DFT results

ZrTi3O8 (Cm), +0.8% biaxial strain in the (100) plane by GGA-PBE (remark: doubtful) => mh* (harmonic average over directions) 5.892 m0
orthorhombic Y3NbO7 (Cmmm), at 20 GPa by GLLB-SC => mh* (harmonic average over directions) 1.786 m0
monoclinic ordered Ge2.5Si0.5N4 (Pm), +0.5% uniaxial strain parallel to [010] by LDA (remark: doubtful) => mh* (harmonic average over directions) 1.579 m0
monoclinic MgZn5O6 (Cm), -2.4% uniaxial strain parallel to [100] by PBE+D3 => mh* (harmonic average over directions) 0.628 m0
rhombohedral ordered Mg0.5Cd0.5Te (R3m), +0.75% isotropic strain within the (0001) plane by GLLB-SC => mh* (harmonic average over directions) 0.314 m0
trigonal ordered In0.125Ga0.875Se (P3m1) by optB88-vdW => mh* (harmonic average over directions) 0.159 m0
trigonal ScGe2SbTe5 (P3m1) by LDA => mh* (harmonic average over directions) 0.193 m0
hexagonal ordered Sr0.5Ca0.5O (P-6m2), +1% uniaxial strain parallel to [1-100] by GGA-PBEsol => mh* (harmonic average over directions) 0.781 m0, energy relative to the unstrained structure 0.568 meV atom⁻¹, longitudinal stress in uniaxial tension (+) or compression (−) 1.385 GPa